formula	space group	case	functional	remark	result
BaAgAuF12	Pmm2	-	vdW-DF-cx	doubtful: the gap is so narrow that the bands may be inverted	electron effective mass m* 0.82 m₀
CrMnAl	I4mm	-	r²SCAN+rVV10	-	density of electronic states g(E) within roughly 0.4 eV on either side of the Fermi level 0.581 states/eV per atom
BTeS	P-1	-	DFT-LDA	-	calculated E_gap 0.65 eV
breyite (CaSiO3)	P-1	point defect Na_{Ca} (site 3 of 3), substituted fraction x = 1/6	HSE06 hybrid DFT	-	substitution energy E_sub 5.39 eV
YPdAu4	R3m	point defect Pt_{Pd}, dopant: Pt, 12.5%	r2SCAN meta-GGA	-	a 5.433 Å; cell parameter along the c axis 13.35 Å; ⟨d_NN⟩ (dopant site, 6-fold coordination) 2.736 Å; relative change in volume per atom 0.092 %
LaPd3Ni2	P6/mmm	-	MACE-MPA-0 (machine-learned potential)	-	volume 17.3 Å³/atom
ZrCu7Al5	C2	neutral Cu-on-Al antisite (next to 4 Al, 6 Cu and 2 Zr), 26-atom cell	HSE03	-	density of electronic states g(E) within roughly 0.4 eV on either side of the Fermi level 0.299 states/eV per atom
FeCo6Ni2	Immm	-	DFT-LDA	-	calculated E_gap 0.00 eV
TiRuAgAl	I-4m2	neutral point defect Ru_{Ag}, supercell size: 36 atoms, reference: pure elements	HSE06 hybrid DFT	doubtful: it includes the strain energy of another functional's geometry	E_form -2.37 eV
Ca3InN3	Cmcm	neutral point defect N_{i}, supercell size: 28 atoms, reference: pure elements	AM05	doubtful: it includes the strain energy of another functional's geometry	E_form 0.77 eV
Ba2TaAs3	Cmcm	neutral Cu interstitial, 24-atom cell	DFT (PBEsol)	-	density of electronic states g(E) within roughly 0.4 eV on either side of the Fermi level 0.262 states/eV per atom
ZrCo4Cu	F-43m	point defect Au_{Cu}, substituted fraction x = 1/4	PBEsol+DMFT	-	maximum long-time d-shell magnetic moment in the paramagnetic phase 0.607 Bohr magnetons; highest instantaneous on-site magnetic moment of the d electrons 1.537 Bohr magnetons
TiNbSb(100)	P4/nmm	slab thickness = 8.8 Å	optB86b-vdW	-	work function Φ 3.93 eV
LaAg2Zn(10-10)	R-3m	slab thickness = 7.9 Å	optB88-vdW	doubtful: it includes the strain energy of another functional's geometry	surface formation energy 0.88 J m-2
W5Mo4	-	(100) film, about 9 Å thick, with Co for the outermost W	HSEsol+SOC	-	work function Φ 4.32 eV
MgCd2SeTe2	P3m1	neutral point defect V_{Mg} (next to 3 Se and 1 Te), supercell size: 36 atoms, reference: pure elements	r2SCAN meta-GGA	-	E_form 4.72 eV